Crystal; Symmetry; Functional; Result
BaAuScSe3; Cmcm; r²SCAN+rVV10 shifted to the HSE06 gap; "refractive index extrapolated to infinite wavelength 2.84; optical permittivity ε_opt 8.06; real part of the complex refractive index at 589 nm 3.20; long-wavelength birefringence 0.189; birefringence value (Δn) at λ = 589 nm 0.278; direct-transition absorption onset at α = 1 × 10⁴ cm⁻¹ 1.78 eV"
MoPd3Cu2; P4/mmm; r²SCAN; "perceptual lightness L* 83; a* coordinate in CIELAB color space -1; CIELAB b* (+ yellow, − blue) 0.00; C* (CIELAB color) 1"
CmVO3; Pnma; r²SCAN+U; "absolute local spin moment on curium including SOC 6.18 μ_B; absolute value of the spin moment μS at the V site (SOC included) 1.50 μ_B; net spin moment μS from a spin-orbit calculation 4.83 μB per formula unit"
LaScIr4; F-43m; r²SCAN; "nearest-neighbour Ir–Ir distance 2.66 Å; first-neighbor distance r(La–Ir) 3.13 Å; first-neighbor distance r(Sc–Ir) 3.13 Å"
LiGa(SO4)2; C2/m; r²SCAN shifted to the HSE06 gap; "direct-transition absorption onset at α = 1 × 10⁴ cm⁻¹ 7.40 eV; theoretical absorption onset relative to the band gap 0.93 eV; direct-transition absorption onset at α = 10 × 10⁴ cm⁻¹ 7.77 eV; α_dir(589 nm) 0.00 per μm; ideal solar conversion efficiency of a 0.5 micron thick PV cell without phonon-assisted absorption 0.0 %"
PbUHfO6; P-31c; r²SCAN; "magnitude of CQ(Hf) 714 MHz; highest NQR transition frequency for Hf 153 MHz; EFG Vzz (O) -1.55 ×10²¹ V/m²; O quadrupolar asymmetry parameter ηQ 0.76; magnitude of CQ(O) 0.959 MHz; highest NQR transition frequency for O 0.264 MHz"
C20H17O2P; Cc; r²SCAN+rVV10 shifted to the HSE06 gap; "refractive index extrapolated to infinite wavelength 1.77; optical permittivity ε_opt 3.12; real part of the complex refractive index at 589 nm 1.81; long-wavelength birefringence 0.145; birefringence value (Δn) at λ = 589 nm 0.163; Abbe number Vd 24"
PbTi(BO3)2; R-3; r²SCAN; atomic volume 11.4 Å^3/atom
CaPd5Au6; Cmmm; r²SCAN; "imaginary part of the interband dielectric function at 0.5 eV 65; imaginary part of the interband dielectric function at 0.75 eV 33; imaginary part of the interband dielectric function at 1 eV 24; imaginary part of the interband dielectric function at 1.25 eV 21; imaginary part of the interband dielectric function at 1.5 eV 19; imaginary part of the interband dielectric function at 2 eV 15"
Fr3Pb2F7; I4/mmm; HSE; "theoretical direct gap Eg^dir 4.25 eV; theoretical Eg (with SOC) 3.33 eV; theoretical SOC-corrected minimum direct gap 3.33 eV"
BaAgAu2Ga2; P-3m1; r²SCAN; "shear modulus 25.2 GPa; Young modulus 67.4 GPa; Poisson ratio (ν) 0.34; ρ 9.54 g/cm3; bulk modulus (K) 67.9 GPa; universal anisotropy factor AU 0.71"
AlCrSe3; Pnma; r²SCAN; "EFG Vzz (Al) -0.59 ×10²¹ V/m²; Al quadrupolar asymmetry parameter ηQ 0.87; magnitude of CQ(Al) 2.10 MHz; highest NQR transition frequency for Al 0.567 MHz; EFG Vzz (Cr) 0.84 ×10²¹ V/m²; Cr quadrupolar asymmetry parameter ηQ 0.70"